PbAl<sub>2</sub>ZrO<sub>6</sub> [Amm2] was studied in r2SCAN, where its m<sub>e</sub>* equals 2.26 m₀. KNaSrCaI<sub>6</sub> [R3] was studied in PBEsol, where its m<sub>e</sub>* equals 0.30 m₀. C9F5N [P-1] was studied in r2SCAN, where its m<sub>e</sub>* equals 1.86 m₀. C<sub>10</sub>H<sub>24</sub>As<sub>2</sub>O<sub>4</sub> [C2/m] was studied in HLE16 (remark: doubtful), where its m<sub>e</sub>* equals 2.34 m₀. Li5HF4 [R-3m] was studied in r2SCAN, where its m<sub>e</sub>* equals 0.74 m₀. Within r2SCAN, Mg2Zn2S3Se [R3m] is found to have a m<sub>e</sub>* of 0.22 m₀. Within PBEsol, Fe<sub>4</sub>Sb<sub>4</sub>Se<sub>3</sub>S [P1] is found to have a m<sub>e</sub>* of 0.86 m₀. Within r2SCAN, Cd<sub>4</sub>ScAlO<sub>7</sub> [P6<sub>3</sub>/mmc] is found to have a m<sub>e</sub>* of 0.24 m₀. C<sub>14</sub>H<sub>22</sub>CuN<sub>4</sub> [P-1] (at 0.5 GPa) was studied in r²SCAN+D3(BJ) (remark: doubtful: two programs disagree under rVV10), where its m<sub>e</sub>* equals 4.70 m₀. Within PBEsol, Cd<sub>2</sub>CrAl<sub>3</sub>O<sub>8</sub> [R-3m] (on the lattice of Zn2CrAl3O8) is found to have a m<sub>e</sub>* of 0.36 m₀. Within rVV10, C4F6 [R-3m] (remark: doubtful) is found to have a m<sub>e</sub>* of 6.83 m₀. zircon lutetium vanadate (+3% biaxial strain in the (001) plane) was studied in r2SCAN, where its m<sub>e</sub>* equals 1.21 m₀. Within vdW-DF, KAuCdS<sub>2</sub> [P2/c] (+1% uniaxial strain along [100], other dimensions held) is found to have a m<sub>e</sub>* of 0.45 m₀. Sc<sub>3</sub>Ga<sub>2</sub>Al<sub>2</sub>N<sub>7</sub> [R3m] (-1.2% uniaxial strain along [11-20]) was studied in HSE06 (remark: doubtful: the result may have an error that comes from the set-up or the analysis), where its m<sub>e</sub>* equals 0.44 m₀. table salt [R3m] was studied in HSE06, where its m<sub>e</sub>* equals 0.48 m₀. Within HSE06, cadmium(II) sulfide [R3m] (at 3 GPa) is found to have a m<sub>e</sub>* of 0.17 m₀. When CdS (P63mc) at ambient pressure is measured, the electron mass is 0.2 m_e (at Γ). C9H8ClNO3 [P-1] (at 6 GPa) was studied in rVV10 (remark: doubtful: the cell isn't fully relaxed), where its m<sub>e</sub>* equals 2.04 m₀. Within PBEsol, MgIn<sub>2</sub>SiN<sub>4</sub> [I-42m] is found to have a m<sub>e</sub>* of 0.18 m₀. Within r²SCAN+D3(BJ), C27H20OSe2 [P-1] (remark: doubtful: the cell isn't fully relaxed) is found to have a m<sub>e</sub>* of 3.47 m₀. C<sub>5</sub>FeO<sub>5</sub> [C2/c] was studied in rVV10, where its m<sub>e</sub>* equals 4.64 m₀. Within mBEEF, stannic bromide [C2/c] (at 8 GPa) is found to have a m<sub>e</sub>* of 0.55 m₀. Within r2SCAN, YNbIr<sub>2</sub>Sb<sub>2</sub> [Pmn2<sub>1</sub>] is found to have a m<sub>e</sub>* of 0.69 m₀. Within vdW-DF2, Li<sub>3</sub>CrO<sub>8</sub> [I-42m] (remark: doubtful) is found to have a m<sub>e</sub>* of 3.26 m₀. Within HSEsol, C<sub>6</sub>H<sub>3</sub>Cl<sub>3</sub> [C2/c] (at 1 GPa) is found to have a m<sub>e</sub>* of 3.22 m₀.